Calculated properties

amorphous In-Ga-Zn-O (In:Ga:Zn = 2:1:3), H atom (of a hydroxyl; nearest O at 0.970 and 2.22 Å; its O has Zn at 2.05 Å (which has 4 O), In at 2.20 Å (6 O), In at 2.50 Å (6 O)) at interstitial H (charge +1; as a hydroxyl; nearest metals Zn at 2.4 Å, In at 2.5 Å, Zn at 2.7 Å, In at 2.7 Å and Ga at 3.0 Å) by r²SCAN (remark: such values missed their lab check, which had only other elements; a learned potential made the glass; includes a lasting rearrangement of the glass) → quadrupole coupling C_Q of ²H 0.288 MHz, field-gradient asymmetry η 0.02
amorphous In-Ga oxide (In:Ga = 1:5), Ga atom (bonded to 4 O; 3.50 Å from the defect) at interstitial H (charge -1; as a hydroxyl; nearest metals Ga at 2.2 Å, In at 2.6 Å, Ga at 2.8 Å, Ga at 2.8 Å and Ga at 3.1 Å) by LAK on r²SCAN geometries (remark: such values missed their lab check; a learned potential made the glass; metals trap two of the electrons, and in HSE06 such forms are almost never as stable as charge +1; includes a lasting rearrangement of the glass) → quadrupole coupling C_Q of ⁷¹Ga 21.4 MHz
amorphous In-Ga-O with In:Ga = 2:1, O atom (bonded to 2 In and 1 Ga; 3.57 Å from the defect) at an O vacancy (charge +2; the missing O was bonded to 4 In; nearest metals In at 2.2 Å, In at 2.4 Å, In at 2.6 Å, In at 2.7 Å and In at 3.5 Å) by HSE06 on r²SCAN geometries (remark: such values missed their lab check; a learned potential made the glass) → quadrupole coupling C_Q of ¹⁷O 5.82 MHz
Co solute at the fcc Rh Σ3 (112)[1-10] STGB, substituting for Rh, 5.65 solute atoms per nm² by PBEsol + Landauer transport (remark: the same calculation in r2SCAN missed its lab check on pure metals' clean boundaries; the functionals differ widely on the added resistance; what a magnetic solute adds depends strongly on the functional; may not be converged) → specific resistance of one spin channel alone (spin up) 0.793 fΩ m², specific resistance of one spin channel alone (spin down) 0.867 fΩ m²
amorphous In-Zn-O with In:Zn = 1:5, Zn atom (bonded to 4 O at 1.93 to 2.01 Å) (the higher in coupling of 2 such), defect-free, quenched sample 4 by LAK on r²SCAN geometries (remark: such values missed their lab check; a learned potential made the glass) → quadrupole coupling C_Q of ⁶⁷Zn 5.4 MHz
near-interface Si dangling bond backed by three Si, SiO2 on Si(001), 0.7 Å into the Si from interface 2, total charge +1, reaction: Si-H → bare Si + H on a nearby anion by HISS (remark: one path at one site in one model; the same calculation in HSE06 missed its lab check) → reverse barrier 0.60 eV
wurtzite gallium(III) nitride, (Ge_{Ga}–F_{N}) defect complex, net spin 1 μB at charge +2 and 0 μB at charge +1 by DD-r²SCAN (remark: one charge is never the lowest (negative U); the pair isn't bound at some charges; such barriers missed their lab check, and real ones can be far lower) → Marcus capture barrier (electron capture at charge +2) 0.23 eV, classical capture barrier from the configuration-coordinate curves (hole capture at charge +1) 0.14 eV, Marcus capture barrier (hole capture at charge +1) 0.11 eV
silicon carbide [P63mc, no. 186], F_i at the 90° Si-core Shockley partial in the basal plane, 4H polytype, Burgers vector 1/3⟨1-100⟩, line along ⟨11-20⟩, glide plane (0001), core structure: glide set, with the double-period reconstruction, one defect per 12.3 Å of line by dielectric-dependent r²SCAN hybrid on r²SCAN geometries (remark: the same calculation in r2SCAN missed its lab check in Si) → binding energy to the dislocation (positive if they attract, Fermi level at mid-gap, charge +1 at the core and -1 in the bulk) 2.79 eV
V diffusion along the Σ7 (21-30)[0001] symmetric tilt grain boundary in hcp Ru by GGA-PBEsol (remark: the same calculation in r2SCAN missed its lab check; may depend on the cell's width) → activation energy in the easiest direction minus the bulk's -2.94 eV, activation energy in the easiest direction minus the bulk's, plus the segregation energy -3.41 eV
NF3 adsorbed on the bare (111) facet of Al, coverage 0.91 per nm², reacted: split into N (on Al) and 3 × F (on Al), 3 F-N bonds opened by vdW-DF2 (remark: the same calculation in r2SCAN+rVV10 missed its lab check; the product may have another structure in this method; other products may be lower) → reactive adsorption energy from the gas (negative if exothermic) -14.98 eV
(0001)-oriented β-Si3N4 with 6.0 F per nm² and 6.0 NH per nm², C atom (bonded to 3 H and C; 2.6 Å above the adsorbate-free surface's top heavy atom; one of 2 alike) of intact adsorbed AlEt3, coverage 0.67 per nm² by r²SCAN on r²SCAN+rVV10 geometries (remark: at best metastable, as a reacted form is lower) → Bader charge of C (ground state) 0.04 e, Bader charge of C (with the core hole, counting its charge) -1.06 e, adsorbate's gain of Bader electrons with the core hole (which overstates the charge transfer) 0.05
PtAl [P213, no. 198], suspended (100)-oriented film, 0.73 nm in thickness,, 6 atomic layers, both faces Al/Pt-terminated and cut 0.92 Å above the next Al/Pt layer, with 4.2 N atoms/nm² adsorbed in an ordered layer on the top face, 300 K, current along the more conductive in-plane <100> axis by PBEsol on rescaled r²SCAN geometries (remark: not checked against measurements) → ballistic conductance per width (Fermi level shifted by -0.2 eV) 3.21 G₀/nm, ballistic conductance per width (Fermi level shifted by -0.1 eV) 3.08 G₀/nm, ballistic conductance per width (Fermi level shifted by +0.1 eV) 3.71 G₀/nm, ballistic conductance per width (Fermi level shifted by +0.2 eV) 2.91 G₀/nm
ordered Hf0.5Zr0.5O2 [Pc, no. 7], (Ta_{Hf}–Si_{Hf}) defect complex, polar orthorhombic phase, Hf and Zr in alternate (001) planes, charge 0, spin 1/2, about C1 symmetry, nucleus: Zr with 7 O at 2.06 to 2.26 Å, 3.35 Å from the atom with the most spin by DD-PBE0 on HSE06 geometries (remark: hardly checked against measurements for such a metal; this charge is never the stable one; the isotropic part is numerically unsure by about 3 MHz; the isotropic part lacks core polarization) → isotropic ⁹¹Zr hyperfine coupling a -7.82 MHz
F/AlN(0001) at θ = 0.75 F per surface Al, surface Al atom (bonded to 3 N; 2.0 Å below the adsorbate-free surface's top heavy atom) beside intact adsorbed SiH2Cl2, coverage 1.00 per nm² by r²SCAN ΔSCF on r²SCAN+rVV10 geometries (remark: its lab check passed, but had no case like this; the slab has an unscreened polarization field; the slab's own field lowers the top's lines by roughly 0.55 eV against the substrate's; at best metastable, as a reacted form is lower; a bond of the surface opens) → core-level Al 2p3/2 binding-energy shift (relative to the substrate's own line) 0.69 eV, initial-state part of the Al 2p3/2 shift (relative to the substrate's own line) 0.48 eV
zinc blende aluminum arsenide, substitutional vanadium on the Al site, in its lowest form at each charge by HSE (remark: not checked against measurements) → isotropic principal value of the elastic dipole (positive if it expands the crystal) (charge 0) 1.2 eV
Ge (Fd-3m) with Cd on 1.56% of the Ge sites (6.8×10²⁰ cm⁻³), periodic array of neutral dopants, at the undoped r2SCAN lattice, no spin-orbit coupling, conduction band edge taken at L by LAK on r²SCAN geometries (remark: not checked against measurements; the band is ill-defined at some k-points) → spectral weight kept by the unfolded band (at the Fermi surface) 54 %, share of the band on Cd (at the Fermi surface) 10 %, share of the band on the replaced atom before doping (at the Fermi surface) 1.6 %
amorphous HfO2 with 6.7 OH per nm², surface O atom (bonded to 2 Hf; 1.0 Å below the adsorbate-free surface's top heavy atom) beside the adsorbed product of the step O-H* + O-Hf(NEtMe)3* → (O)2Hf(NEtMe)2* + HNEtMe (earlier: Hf(NEtMe)4 binds at O-H and loses NEtMe as HNEtMe), coverage 0.84 per nm² by PBEsol ΔSCF on r²SCAN+rVV10 geometries (remark: its lab check passed, but had no case like this; one small patch, and a learned potential made the glass; the product may have lower forms) → core-level O 1s binding energy (from the vacuum level of the adsorbate-free surface, calibrated to one measured line) 534.00 eV, core-level O 1s binding-energy shift (relative to the substrate's own line) -0.51 eV
Hf(CH3O)(MeCp)2 adsorbed on Si-terminated HfSi(210) (axes b < c < a) by rev-vdW-DF2 → net Bader charge on the adsorbate 0.10 e, work function change on adsorption (one adsorbate per 2.14 nm²) -0.88 eV, highest harmonic wavenumber of the adsorbate 3154 cm-1
2H-WSe2 [P63/mmc], O on Se's site next to a vacancy of W, 2H polytype, at the measured lattice, charge -2, C1 but nearly Cs symmetry by HSE (remark: the ground state's spin is unsure) → mean distance from O to 2 W neighbours (for the defect's O, 72-site cell, one k-point) 1.943 Å
diamond (carbon), (S_{C}–Mg_{C}) defect complex, charge -2, atom: C with 2 C at 1.42 Å, 1 Mg at 1.81 Å and 1 S at 1.83 Å, 1.8 Å from the defect by r²SCAN ΔSCF (remark: such values missed their lab check; one k-point can split like atoms by about 0.3 eV) → core-level C 1s binding-energy shift (relative to the perfect crystal) -6.24 eV, initial-state part of the C 1s shift (relative to the perfect crystal) -5.71 eV, final-state (screening) part of the C 1s shift (relative to the perfect crystal) -0.53 eV
the gas-phase dissociation HfCl3(NSi2H6) → HfCl3 + NSi2H6 by CCSD(T)//ωB97X-D3(BJ) (remark: not checked against measurements) → bond dissociation energy at 0 K 5.08 eV
Li on W's site in amorphous W64B20N16, mean over sites by r²SCAN (remark: a learned potential made the glass) → Bader charge of Li 0.83 e, Bader volume of Li 2.8 Å³, magnetic moment of Li 0 μB, distance from Li to its nearest atom 2.03 Å
substrate-free TiO2 film (tetragonal rutile, P42/mnm) with (110) orientation and 6 layers of cations, 2×1 cell, bare, doped with 2 In for Ti and 1 O vacancy per 38 Å² cell, dopants in the middle layers by one-shot HSE06 on r²SCAN+rVV10 orbitals and geometries (remark: not checked against measurements; one-shot gaps come out too wide in this compound; the k-mesh can miss a band edge) → electron affinity (face with the higher vacuum level) 4.62 eV, electron affinity (face with the lower vacuum level) 4.38 eV, calculated band gap (counting any surface states) 3.78 eV
amorphous In-Zn-O with In:Zn = 1:3, Zn atom (bonded to 4 O; 2.20 Å from the defect) at an O vacancy (charge +2; the missing O was bonded to 1 In and 3 Zn; nearest metals Zn at 2.2 Å, Zn at 2.2 Å, In at 2.6 Å, Zn at 2.6 Å and Zn at 3.5 Å) by r²SCAN (remark: such values missed their lab check; a learned potential made the glass) → quadrupole coupling C_Q of ⁶⁷Zn 20.6 MHz, field-gradient asymmetry η 0.14
amorphous In-Ga-Zn-O (In:Ga:Zn = 2:1:2), In atom (bonded to 6 O; 2.74 Å from the defect) at interstitial H (charge +1; as a hydroxyl; nearest metals Ga at 2.5 Å, Ga at 2.5 Å, Zn at 2.6 Å, In at 2.7 Å and In at 2.7 Å) by r²SCAN (remark: not checked against measurements; a learned potential made the glass; includes a lasting rearrangement of the glass; without the cell's charged background, about 0.2 eV higher per unit of positive charge; with the core hole its sign may differ) → initial-state In 1s binding-energy shift (relative to its element's mean in the defect-free film) 0.18 eV, initial-state In 1s binding-energy shift (relative to the same atom without the defect) 0.18 eV
(100) surface of Si0.5Ge0.5 in the 2×1 reconstruction with one H at each end of every dimer, etch step (*Ge)(*Si)(*SiH)Ge(OH) + H2O(g) → (*Si)(*SiH)Ge(OH)2 + *GeH (H2O breaking the Ge-Ge back bond), at the Ge that starts bonded to O at 1.81, Si at 2.40, Si at 2.47 and Ge at 2.45 Å, whose 2.45 Å bond breaks, 1.22 nm² cell by r²SCAN+rVV10 (remark: its k-points omit Γ, so the gap may be too wide; one random arrangement of the alloy) → highest occupied level of the slab (before the step, relative to vacuum) -5.07 eV, lowest unoccupied level of the slab (before the step, relative to vacuum) -3.41 eV
amorphous In-Ga-Zn oxide (In:Ga:Zn = 5:1:6), In atom (with a share of the trapped electrons; neighbours O at 2.17, 2.17, 2.18 and 2.48 Å; nearest metal Zn at 2.59 Å; 2.36 Å from the defect) at an O vacancy holding one H (charge -1; as H on metal; the missing O was bonded to 2 In and 2 Zn; nearest metals Zn at 2.0 Å, In at 2.0 Å, Zn at 2.2 Å, In at 2.4 Å and Zn at 3.1 Å) by HSE06 on r²SCAN geometries (remark: such values missed their lab check, which had only other elements; a learned potential made the glass; it may ionize in a larger cell; metals trap two of the electrons, and in HSE06 such forms are almost never as stable as charge +1) → quadrupole coupling C_Q of ¹¹⁵In -288 MHz, field-gradient asymmetry η 0.30
a-SiO2 terminated by OH at an areal density of 4.1 nm⁻², band of the symmetric C-H stretch of CH2 bonded to C and N (2 modes per cell) at the reacting site before the step O-H* + (O)2Hf(NEtMe)2* → (O)3Hf(NEtMe)* + HNEtMe (earlier: Hf(NEtMe)4 binds at O-H and loses NEtMe as HNEtMe, then the grafted group loses NEtMe as HNEtMe to another O-H), 1.5 nm² cell by rev-vdW-DF2 (remark: not checked against measurements; one small patch, and a learned potential made the glass) → infrared intensity (per cell, field normal to the surface) 53 km/mol
amorphous InGaZnO4 with 6.9 OH per nm², Sn atom (in C3H10NOSn; bonded to O, C and N, and to 2 O of the surface) of the adsorbed product of the step O-SnMe(NMe2)2* + H2O → O-SnMe(NMe2)(OH)* + HNMe2 (earlier: SnMe(NMe2)3 binds at O-H and loses NMe2 as HNMe2), coverage 0.86 per nm² by r²SCAN+rVV10 (remark: one small patch, and a learned potential made the glass; the surface is metastable, as it has a lower form; the product may have lower forms) → bond length Sn-O 2.09 Å, bond length Sn-C 2.13 Å, bond length Sn-N 2.19 Å, bond length Sn-O (to the surface) 2.06 Å, height above the adsorbate-free surface's top heavy atom 0.6 Å
gaseous Sc(allyl)3, name: tris(allyl)scandium by G0W0@ωB97X-D3(BJ)//ωB97X-D3(BJ) (remark: not checked against measurements) → binding energy of occupied level 7 (counted from the highest, with levels of like energy grouped) 13.2 eV, binding energy of occupied level 8 (counted from the highest, with levels of like energy grouped) 14.6 eV, binding energy of occupied level 9 (counted from the highest, with levels of like energy grouped) 16.1 eV, binding energy of occupied level 10 (counted from the highest, with levels of like energy grouped) 18.4 eV, binding energy of occupied level 11 (counted from the highest, with levels of like energy grouped) 21.4 eV, binding energy of occupied level 12 (counted from the highest, with levels of like energy grouped) 24.9 eV
reaction Ni(EtCp)2(g) + 2 SiH3N(CH3)2(g) → NiSi2(s) + 2 cyclo[C(CHCH3)CHCHCHCH](g) + 2/7 cyclo[C(CCH2)CHCHCHCH](g) + 2 HCN(g) + 57/7 H2(g) by optB88-vdW//rev-vdW-DF2 (remark: this method missed its lab check, putting depositions too far uphill) → electronic reaction energy 6.18 eV, reaction free energy with each gas at 1 bar (200 °C) -1.01 eV, reaction free energy with each gas at 1 bar (300 °C) -2.20 eV, reaction free energy with each gas at 1 bar (400 °C) -3.42 eV
decomposition of Al(Me-amd)(C2H5)2* to Al(C2H5)2* + Me-amd* on the Al-terminated (100) face of NiAl, Me-amd: N,N'-dimethylacetamidinate by rev-vdW-DF2 (remark: this method missed its lab check; a bond is so stretched that an adsorbate may be little more than its pieces) → activation barrier from the adsorbed reactant 0.79 eV